Calculated properties

hafnium germanate (space group C2/c), substitutional Na on the Ge site, 1 of 4 replaced
functional: DFT-PBEsol
remark: doubtful: it relaxed to a cell whose proportions differ from the given one's by over 8%
computed widest DOS gap near the Fermi level E_F: 3.760 eV
computed HOMO-LUMO gap: 0.000 eV

Y₄Ga₃Au (space group Cm)
functional: DFT-PBEsol
volume per atom: 23 A^3/atom